| Formula | Space group | Functional | Mean bond length at the Nb site for 12-fold coordination [angstrom] |
|---|---|---|---|
| Ta2Nb2Si3Ge | Pm | PBEsol | 2.851 |